Simulation summary

formula, symmetry, case, theory, result
InSbTe, Pnma, "temperature: 600, bands: hse06, carriers: electrons, doping: 19", "AMSET without the carriers' screening of phonons (r²SCAN's bands fitted to HSE06's, with spin-orbit coupling)", "Fröhlich scattering fraction for electrons in the impurity-free crystal at 600 K 78 %; electron POP scattering rate at 600 K (undoped crystal) 47.0 per ps; electrical conductivity at an electron concentration of 10¹⁹ cm⁻³ and 600 K (AMSET) 99 S/cm; n-type Seebeck coefficient S (10¹⁹ cm⁻³, 600 K, AMSET) -370 uV/K"
half-Heusler TiNiSn, -, -, "AMSET without the carriers' screening of phonons (r²SCAN's bands fitted to HSE06's, with spin-orbit coupling)", "Fröhlich scattering fraction for electrons in the impurity-free crystal at 600 K 95 %; best-to-worst-axis S²σ ratio at 600 K from AMSET, at the electron concentration that maximizes the best-axis S²σ 1.0; AMSET-calculated best-axis power factor (PF) at 600 K, maximized over electron concentration 75.1 μW/(cm K²); electrical conductivity at an electron concentration of 10¹⁹ cm⁻³ and 600 K (AMSET) 111 S/cm; AMSET carrier mobility at an n-type doping level of 10¹⁹ cm⁻³ and T = 600 K 69 cm2/V·s"
Cu3TaTe4, P-43m, "temperature: 600, bands: hse06, carriers: electrons, doping: 19", "AMSET without the carriers' screening of phonons (r²SCAN's bands fitted to HSE06's, with spin-orbit coupling)", "Fröhlich scattering fraction for electrons in the impurity-free crystal at 600 K 75 %; electron POP scattering rate at 600 K (undoped crystal) 24.9 per ps; electrical conductivity at an electron concentration of 10¹⁹ cm⁻³ and 600 K (AMSET) 39 S/cm; n-type Seebeck coefficient S (10¹⁹ cm⁻³, 600 K, AMSET) -517 uV/K"
Tl4Si2Te5Se, #5, -, "AMSET without the carriers' screening of phonons (r²SCAN's bands fitted to HSE06's, with spin-orbit coupling)", "Fröhlich scattering fraction for electrons in the impurity-free crystal at 600 K 92 %; best-to-worst-axis S²σ ratio at 600 K from AMSET, at the electron concentration that maximizes the best-axis S²σ 2.2; AMSET-calculated best-axis power factor (PF) at 600 K, maximized over electron concentration 12.1 μW/(cm K²); electrical conductivity at an electron concentration of 10¹⁹ cm⁻³ and 600 K (AMSET) 30 S/cm; AMSET carrier mobility at an n-type doping level of 10¹⁹ cm⁻³ and T = 600 K 19 cm2/V·s"